Simulation summary

Calculations on AlAs₂In₃Sb₂ (P3m1, no. 156) (-1% axial strain in the [0001] direction) with r²SCAN yield a mean transverse strain of 0.232 %.

With HLE17, we obtain for Al₂InN₃ (Imm2, no. 44) a theoretical band gap of 2.12 eV.

Calculations on CaF₆Ti (Fm3̄m, no. 225) with HSEsol (remark: without LO-TO splitting) yield a highest zone-center phonon of 672 cm-1.

With DFT-LDA, we obtain for CaIrLaNi (Amm2, no. 38) a volume of 21.2 Å³/atom.

Calculations on AlCdLiS₃ (Cm, no. 8) with r2SCAN+SOC yield an electron effective mass of 0.30 m_e.

Calculations on NaLiH4O2BrI (Pm) with HSE yield a theoretical band gap of 4.89 eV.

With r²SCAN, we obtain for AgCaNiSi₂ (I4̄m2, no. 119) a volume of 17.0 Å³/atom.

With HSE06+D3(BJ), we obtain for Re₃S₆Te₂Ti (P3m1, no. 156) a density of states within about 0.4 eV of the Fermi level of 0.390 states/eV per atom, a spin polarisation near the Fermi level of 13.36 % and a largest spin moment on one atom of 0.539 μB.

Calculations on As₂La₆PSb₃ (C2/m, no. 12) with GGA-PBEsol yield a density of states within about 0.4 eV of the Fermi level of 0.231 states/eV per atom, a highest zone-centre vibration of the computed cell of 206.6 cm⁻¹ and an energy of mixing from La2AsSb and La2PSb in the R-3m structure of 1.068 meV/atom.

With GGA-PBEsol, we obtain for AgAu₂PSe₄ (I222, no. 23) (1.5 GPa) a volume of 21.9 Å³/atom.

With MS-PBEl, we obtain for chalcopyrite BCuSe₂ (-1.5% axial strain in the [110] direction) an energy relative to the unstrained cell of 2.062 meV/atom and a uniaxial stress, positive in tension of -2.226 GPa.

With DFT-LDA, we obtain for Cr₂MnTa (F4̄3m, no. 216) a density of states within about 0.2 eV of the Fermi level of 0.717 states/eV per atom and a mean Fermi velocity of 2.352 10⁵ m/s.

With GGA-PBEsol, we obtain for BaCaO₆RaW (F4̄3m, no. 216) a theoretical smallest direct gap of 2.830 eV.

With PET-OMat-S (machine-learned potential), we obtain for Na4GaBr5 (I4/m) a shear modulus (Hill average) of 10.27 GPa, a Young's modulus (Hill average) of 26.12 GPa, a Poisson's ratio (Hill average) of 0.271, a longitudinal speed of sound in a polycrystal of 3.165 km/s, a transverse speed of sound in a polycrystal of 1.774 km/s and an elastic Debye temperature of 192.3 K.

Calculations on NaRbSb₂Zn₂ (P3̄m1, no. 164) with r²SCAN yield a theoretical band gap of 0.99 eV.

Calculations on In₂SnTe (I4̄2d, no. 122) with DFT-LDA yield a formation energy of -0.10 eV/atom.